First-principles data

Q: What does RPBE//rev-vdW-DF2 give for adsorbed C<sub>6</sub>H<sub>6</sub> on Mo(321) (remark: the same calculation in rev-vdW-DF2 missed its lab check)?
A: The surface binding energy of the adsorbate, E<sub>b</sub> (negative if bound) is -0.96 eV and the formation energy relative to CH<sub>4</sub>(g) and H<sub>2</sub>(g) is 6.04 eV.

Task: estimate the ωB97M-V//r²SCAN+rVV10 result for Ni(CO)<sub>4</sub> on α-cristobalite SiO<sub>2</sub>(101) with 4.9 single silanols per nm² (coverage 0.61 per nm², intact) (remark: the same calculation in r2SCAN+rVV10 missed its lab check).
Answer: adsorption energy, negative when adsorption is favourable -0.49 eV

Q: What does RPBE-D3//r²SCAN+rVV10 give for SiMe3(NHSiMe3) adsorbed on hydroxylated monoclinic HfO2(-111), with 2.3 terminal OH and 2.3 bridging OH per nm² (coverage 0.76 per nm², intact) (remark: not checked against measurements)?
A: The adsorption energy, negative when adsorption is favourable is -1.08 eV.

Q: What does r²SCAN+rVV10 in VASP give for Ru(EtCp)2 adsorbed on a free monolayer of WSe2 (coverage 0.66 per nm², intact) (remark: not checked against measurements)?
A: The adsorption energy, negative when adsorption is favourable is -0.67 eV.